{"compound": "a free-standing (100) film of 4 cation layers cut from monoclinic (P21/c) HfO2", "system": "bare", "method": "r2SCAN+rVV10", "remark": "not checked against measurements", "mean Bader charge of the cations in cation layer 1, counted inward from the surface and averaged over the two faces [e]": 2.57, "mean Bader charge of the cations in cation layer 2, counted inward from the surface and averaged over the two faces [e]": 2.64}
{"compound": "freestanding ZrO2 membrane with (111) faces and 5 cation layers, derived from the polar oIII polymorph (Pca2_1)", "system": "polar c axis, 1×2 supercell, 1 OH⁻ adsorbed on the positive surface and as many H⁺ on the negative surface per 92 Å² cell", "method": "r2SCAN+rVV10", "remark": "not checked against measurements", "cation Bader charge averaged over cation layer 1 (layer 1 at the positive polar face) [e]": 2.65, "cation Bader charge averaged over cation layer 2 (layer 1 at the positive polar face) [e]": 2.68, "cation Bader charge averaged over cation layer 3 (layer 1 at the positive polar face) [e]": 2.69, "cation Bader charge averaged over cation layer 4 (layer 1 at the positive polar face) [e]": 2.69, "cation Bader charge averaged over cation layer 5 (layer 1 at the positive polar face) [e]": 2.65}
{"compound": "freestanding Hf0.5Zr0.5O2 membrane with (011) faces and 8 cation layers, derived from the polar oIII polymorph (Pca2_1)", "system": "polar c axis, alternating Hf/Zr planes, 3 × (O → 2 F) per 37 Å² surface cell on each side", "method": "r2SCAN+rVV10", "remark": "not checked against measurements", "cation Bader charge averaged over cation layer 1 (layer 1 at the positive polar face) [e]": 2.71, "cation Bader charge averaged over cation layer 2 (layer 1 at the positive polar face) [e]": 2.71, "cation Bader charge averaged over cation layer 3 (layer 1 at the positive polar face) [e]": 2.68, "cation Bader charge averaged over cation layer 4 (layer 1 at the positive polar face) [e]": 2.68, "cation Bader charge averaged over cation layer 5 (layer 1 at the positive polar face) [e]": 2.67, "cation Bader charge averaged over cation layer 6 (layer 1 at the positive polar face) [e]": 2.67}
{"compound": "3-cation-layer free-standing (0001) slab of hexagonal wurtzite ZnO (P63mc)", "system": "2×2 cell, with 1 × (O²⁻ added on the positive face and O²⁻ taken off on the negative face) per 36 Å² cell", "method": "r2SCAN+rVV10", "remark": "not checked against measurements", "cation Bader charge averaged over cation layer 1 (layer 1 at the positive polar face) [e]": 1.24, "cation Bader charge averaged over cation layer 2 (layer 1 at the positive polar face) [e]": 1.26, "cation Bader charge averaged over cation layer 3 (layer 1 at the positive polar face) [e]": 1.21}
{"compound": "free-standing brookite TiO2 nanosheet with (001) faces and 6 cation layers", "system": "indexed in a 9.2 × 5.4 × 5.1 Å basis, double-sided H2O adsorption, 5 per side per 50 Å² cell", "method": "r2SCAN+rVV10", "remark": "not checked against measurements; some molecules are loosely bound and turn easily; sensitive to the arrangement of H", "average cation Bader charge in cation layer 1 (counted from the surface with the higher vacuum level) [e]": 2.35, "average cation Bader charge in cation layer 2 (counted from the surface with the higher vacuum level) [e]": 2.35, "average cation Bader charge in cation layer 3 (counted from the surface with the higher vacuum level) [e]": 2.35, "average cation Bader charge in cation layer 4 (counted from the surface with the higher vacuum level) [e]": 2.35, "average cation Bader charge in cation layer 5 (counted from the surface with the higher vacuum level) [e]": 2.35, "average cation Bader charge in cation layer 6 (counted from the surface with the higher vacuum level) [e]": 2.35}
{"compound": "freestanding (001)-oriented film of θ-phase Al2O3 (C2/m, 6 cation layers thick)", "system": "11.8 × 2.9 × 5.6 Å cell setting, +2% equibiaxial strain, adsorbate-free", "method": "r2SCAN+rVV10", "remark": "not checked against measurements", "mean Bader charge of the cations in cation layer 1, counted inward from the surface and averaged over the two faces [e]": 2.48, "mean Bader charge of the cations in cation layer 2, counted inward from the surface and averaged over the two faces [e]": 2.50, "mean Bader charge of the cations in cation layer 3, counted inward from the surface and averaged over the two faces [e]": 2.51}
{"compound": "unsupported (110) thin film of fluorite-structured CeO2 (Fm-3m) with 8 cation layers", "system": "1 NH3(ads) per side per cell, cell area 42 Å²", "method": "r2SCAN+rVV10", "remark": "not checked against measurements", "mean Bader charge of the cations in cation layer 1, counted inward from the surface and averaged over the two faces [e]": 2.32, "mean Bader charge of the cations in cation layer 2, counted inward from the surface and averaged over the two faces [e]": 2.38, "mean Bader charge of the cations in cation layer 3, counted inward from the surface and averaged over the two faces [e]": 2.38, "mean Bader charge of the cations in cation layer 4, counted inward from the surface and averaged over the two faces [e]": 2.38}
{"compound": "a free-standing (100) film of 6 cation layers cut from rutile (P42/mnm) SnO2", "system": "at +2% biaxial strain, bare", "method": "r2SCAN+rVV10", "remark": "not checked against measurements", "mean Bader charge of the cations in cation layer 1, counted inward from the surface and averaged over the two faces [e]": 2.44, "mean Bader charge of the cations in cation layer 2, counted inward from the surface and averaged over the two faces [e]": 2.58, "mean Bader charge of the cations in cation layer 3, counted inward from the surface and averaged over the two faces [e]": 2.59}